First-principles data

According to DFT (PBEsol), VCrAs₂ (Pmc2₁, No. 26) has a N(E) within ~0.4 eV of EF of 0.817 states/eV per atom. According to DFT (PBE), copper substituting for nickel in PdNiGeSi (Pmm2, No. 25) (25% Cu) has a N(E) within ~0.4 eV of EF of 0.352 states/eV per atom. At the rev-vdW-DF2 level, arsenic substituting for germanium (site 1 of 3) in ordered Si₀.₅Ge₀.₃₇₅Sn₀.₁₂₅ (P3m1, No. 156) (1 in 12) shows a N(E) within ~0.4 eV of EF of 0.168 states/eV per atom. At the DFT (PBEsol) level, copper substituting for nickel (site 1 of 3) in Fe₃PdPt₃Ni₅ (Pmmm, No. 47) (20% Cu) shows a N(E) within ~0.4 eV of EF of 0.948 states/eV per atom, a spin polarisation near the Fermi level of -51.43 %, a cell spin magnetic moment of 13 Bohr magnetons and a highest spin magnetic moment among all atomic sites of 3.063 Bohr magnetons. According to r²SCAN+SOC, ordered Ta₀.₅Nb₀.₅C (Pmma, No. 51) has a N(E) within ~0.4 eV of EF of 0.361 states/eV per atom. According to revTPSS, Hf₂Ni₈As₃P (Amm2, No. 38) has a N(E) within ~0.4 eV of EF of 0.696 states/eV per atom. At the vdW-DF-cx level, a neutral Ni vacancy in Cu7Ni (Fm-3m) (32-atom cell) shows a N(E) within ~0.4 eV of EF of 0.376 states/eV per atom. According to LAK, gallium substituting for silicon (next to 3 Mo, 5 Si, 1 Ta and 1 Ti) in TiTaMo₂Si₈ (C222, No. 21) (12.5% Ga) has a N(E) within ~0.4 eV of EF of 0.321 states/eV per atom. At the DFT (PBE) level, In substituting for Si in orthorhombic PtSi (Pnma) (25% In) shows a N(E) within ~0.4 eV of EF of 0.245 states/eV per atom. At the DFT (PBEsol) level, a neutral Co-on-Ni antisite (site 2 of 2) in CoNi4Si10 (Immm) (30-atom cell) shows a N(E) within ~0.4 eV of EF of 0.183 states/eV per atom. According to DFT (PBEsol), ReW₂O₉ (P-3m1, No. 164) has a N(E) within ~0.4 eV of EF of 0.139 states/eV per atom. According to DFT (PBEsol), MnP-type PtGe (Pnma) has a N(E) within ~0.4 eV of EF of 0.267 states/eV per atom. At the r2SCAN meta-GGA level, WTiS₄ (Imma, No. 74) shows a N(E) within ~0.4 eV of EF of 0.477 states/eV per atom. At the DFT-LDA level, NbSi₂C₃ (P3m1, No. 156) shows a N(E) within ~0.4 eV of EF of 0.308 states/eV per atom. At the DFT (PBEsol) level, CoPtCu (P3m1, No. 156) shows a N(E) within ~0.4 eV of EF of 0.979 states/eV per atom, a spin polarisation near the Fermi level of -62.81 % and a highest spin magnetic moment among all atomic sites of 1.744 Bohr magnetons. According to r2SCAN meta-GGA, a neutral C interstitial in Ge7C (P3m1) (32-atom cell) has a N(E) within ~0.4 eV of EF of 0.145 states/eV per atom. At the DFT (PBEsol) level, B substituting for Si (next to 1 C) in Si3CGe2 (P3m1) (1 in 12) shows a N(E) within ~0.4 eV of EF of 0.144 states/eV per atom. At the DFT (PBEsol) level, a neutral rhodium vacancy in RhPtO₄ (Cmmm, No. 65) (24-atom cell) shows a N(E) within ~0.4 eV of EF of 0.657 states/eV per atom. According to DFT-LDA, a neutral molybdenum antisite on the tellurium site (site 3 of 3) in MoVSeTe₃ (P3m1, No. 156) (24-atom cell) has a N(E) within ~0.4 eV of EF of 0.616 states/eV per atom, a spin polarisation near the Fermi level of -9.87 % and a highest spin magnetic moment among all atomic sites of 0.986 Bohr magnetons. According to DFT (PBE), rubidium substituting for potassium in KAu₅ (P6/mmm, No. 191) (1 in 6) has a N(E) within ~0.4 eV of EF of 0.228 states/eV per atom. According to RPBE, Zn₄ZrP₂As₂ (P4/mmm, No. 123) has a N(E) within ~0.4 eV of EF of 0.169 states/eV per atom. At the DFT (PBE) level, gray tin (Sn) shows a N(E) within ~0.4 eV of EF of 0.106 states/eV per atom, a Voigt–Reuss–Hill shear modulus of 20.45 GPa, an E_Hill of 51.54 GPa, an elastic tensor component C11 of 55.09 GPa, an elastic tensor component C12 of 26.25 GPa and an elastic tensor component C44 of 25.84 GPa. When it is measured, the C11 is 69 GPa (semiconducting form), the C12 is 29.3 GPa (gray tin) and the C44 is 36.2 GPa (gray tin, 300 K). When Sn (I41/amd) is measured, the Young's modulus is 55 GPa (298 K). When Sn (tetragonal, I41/amd) is measured, the shear modulus is 18 GPa (298 K). At the DFT-LDA level, a neutral silicon antisite on the molybdenum site in MoGeSi (I4mm, No. 107) (27-atom cell) shows a N(E) within ~0.4 eV of EF of 0.291 states/eV per atom. At the r2SCAN meta-GGA level, NiIr₃Ge₂Si₂ (Fmm2, No. 42) shows a N(E) within ~0.4 eV of EF of 0.440 states/eV per atom. At the MS2 level, arsenic substituting for tin (site 2 of 2) in AgCu₂Sn (Amm2, No. 38) (25% As) shows a N(E) within ~0.4 eV of EF of 0.270 states/eV per atom. According to DFT-LDA, a neutral silicon antisite on the carbon site in CSi₇ (Amm2, No. 38) (32-atom cell) has a N(E) within ~0.4 eV of EF of 0.106 states/eV per atom. According to DFT (PBE), a neutral copper vacancy in CaCuO₂ (P4/mmm, No. 123) (32-atom cell) has a N(E) within ~0.4 eV of EF of 0.202 states/eV per atom. According to DFT (PBEsol), pyrite-type IrO₂ (remark: doubtful) has a N(E) within ~0.4 eV of EF of 0.615 states/eV per atom. At the DFT (PBEsol) level, Mg substituting for In (next to 4 Ag, 2 Cu and 6 In) in Ag3Cu3In2 (Pmm2) (12.5% Mg) shows a N(E) within ~0.4 eV of EF of 0.294 states/eV per atom. At the r2SCAN meta-GGA level, HfNb₅N₆ (P-6m2, No. 187) shows a N(E) within ~0.4 eV of EF of 0.225 states/eV per atom. At the DFT (PBEsol) level, C substituting for N in ScN (I4/mmm) (under -1% of biaxial strain in the (001) plane, 1 in 16) (remark: doubtful) shows a N(E) within ~0.4 eV of EF of 0.126 states/eV per atom. At the r2SCAN meta-GGA level, a neutral carbon vacancy (site 1 of 3) in ordered Ta₀.₆Nb₀.₄C (C2/m, No. 12) (30-atom cell) shows a N(E) within ~0.4 eV of EF of 0.327 states/eV per atom.